trigonal In2Mg2O3Te2 [#164] / rev-vdW-DF2 / cell volume per atom: 18.5 Å³/atom
monoclinic NiMnPd6S8 [#10] / optB88-vdW / net magnetic moment μ: 0.23 μ_B/atom
monoclinic CdAsP [#5], at 1 GPa / SCAN+rVV10 / cell volume per atom: 20.6 Å³/atom
tetragonal CuLu2O4 [#139] / MACE-MPA-0 (machine-learned potential) / elastic modulus C44: 16.83 GPa / ν (Hill average): 0.346
trigonal HgZn5S4Se2 [#156] / DFT-r2SCAN / harmonic mean of the directional hole effective masses: 0.460 m0
orthorhombic Ag4Mg2CaSr [#25], (010)-plane biaxial strain: +2.4% / DFT-r2SCAN / calculated E_g: 0.00 eV
rhombohedral SnSb2Te4 [#166], at 3 GPa / DFT-HSE06 / calculated E_g: 0.20 eV
HfZr2VTe8 [P2/m] / DFT (LDA) / net magnetic moment μ: 0.12 μ_B/atom